Calculated properties

Task: estimate the transition-state theory on HSE06-D3(BJ)//r2SCAN+rVV10 (no better than guessing on published processes) result for the initial uptake of dicarbonyl(cyclopentadienyl)cobalt with no inhibitor on Cu2O(100) model of Cu native oxide with 5.6 bridging OH nm⁻² compared with amorphous SiO2 with 4.1 OH nm⁻² (precursor partial pressure 10 Pa) (remark: r2SCAN+rVV10 missed its lab check on sticking probabilities; first steps on ideal surfaces, not a film's selectivity; one patch of a glass that a learned potential made; the limits are for a further step that takes 1 s or no time; the slab has a lower form; this approach missed its lab check on selectivity; uptake on SiO2 may be too low; uptake on oxidised Cu may be too low).
Answer: lower limit of log10 of the uptake rate on oxidised Cu over that on SiO2 at 350 °C 3.0 and upper limit of log10 of the uptake rate on oxidised Cu over that on SiO2 at 350 °C 4.2